Computed values

CuHgMnF6 (P-31c)
functional: PBE+U
heat of formation: -2.13 eV per atom

HgCsSb (No. 194)
functional: PBEsol
heat of formation: -0.40 eV per atom

Fe$_{3}$Co$_{3}$Mg$_{2}$C$_{2}$ (No. 115)
functional: r2SCAN
heat of formation: 0.08 eV per atom

Ti$_{4}$Zr$_{5}$HfSi$_{6}$ (No. 38)
functional: PBE
heat of formation: -0.86 eV per atom

MnCuSrF$_{6}$ (No. 163)
functional: PBE+U
heat of formation: -2.98 eV per atom

Al2B4N5P (Cm)
functional: PBEsol
remark: doubtful: it includes the strain energy of another functional's geometry
heat of formation: -0.82 eV per atom

ScSi2TaO8 (I-4m2)
functional: optB86b-vdW
remark: doubtful: it includes the strain energy of another functional's geometry
heat of formation: -3.17 eV per atom

In2AuSn (P3m1)
functional: PBEsol
remark: doubtful: it includes the strain energy of another functional's geometry
heat of formation: -0.02 eV per atom

K2BiAsSnS6 (P3)
functional: MS2
remark: doubtful: it includes the strain energy of another functional's geometry
heat of formation: -0.71 eV per atom

Zn2GaAl3O8 (R-3m)
functional: MACE-MPA-0 (machine-learned potential)
heat of formation: -2.56 eV per atom

Co6Ge2Si (P-6)
functional: PBEsol
heat of formation: -0.22 eV per atom

Sb2S3 (R-3m)
functional: SevenNet-0+D3(BJ) (machine-learned potential)
heat of formation: -0.35 eV per atom
experiment: Sb2S3 (stibnite, Pnma): formation enthalpy -151.4 kJ/mol (298.15 K)